Calculated properties

Within r²SCAN, the (001) facet of tetragonal Zr2Zn3 (No. 139) is found to have an electron work function of 3.9 eV.

The (131) facet of orthorhombic RhPbBi (No. 69) was studied in r²SCAN, where its electron work function equals 4.1 eV.

The (001) facet of orthorhombic Ti4C2Bi3 (No. 71) was studied in r2SCAN+rVV10, where its electron work function equals 4.3 eV.

Within r²SCAN, the (311) surface of ThTcCoSi2 (Cccm) is found to have an electron work function of 4.0 eV.

Within r²SCAN, the (10-10) facet of rhombohedral Zr3Pt4 (No. 148) is found to have an electron work function of 3.8 eV.

The (101) facet of tetragonal MgAl2SnN4 (No. 114) was studied in r²SCAN, where its electron work function equals 4.9 eV.

Within r²SCAN, the (112) facet of orthorhombic Ac3Cu4Ge4 (No. 71) is found to have an electron work function of 3.4 eV.

The (100) surface of BaTaO3 (Pm-3m) was studied in r²SCAN, where its electron work function equals 1.9 eV.

The (02-21) facet of trigonal Ni2Al2Si (No. 164) (spin-restricted) was studied in r²SCAN, where its electron work function equals 4.6 eV.

Within r²SCAN, the (011) surface of Ho2AlGe2 (Immm) is found to have an electron work function of 3.5 eV.

Within r²SCAN, the (10-10) facet of trigonal Ti8Al4CN3 (No. 164) is found to have an electron work function of 4.0 eV.

Within r²SCAN, the (100) surface of IrB2H (P2/c) is found to have an electron work function of 5.0 eV.

Within r²SCAN, the (111) facet of cubic Bi2Mn3InO11 (No. 201) is found to have an electron work function of 6.3 eV.

The (110) facet of tetragonal PdCu6Au5 (No. 123) was studied in r²SCAN, where its electron work function equals 4.9 eV.

The (110) facet of tetragonal TiNiPd (No. 129) (spin-restricted) was studied in r²SCAN, where its electron work function equals 4.4 eV.

The (221) facet of tetragonal HfZn2Al (No. 123) was studied in r²SCAN, where its electron work function equals 4.2 eV.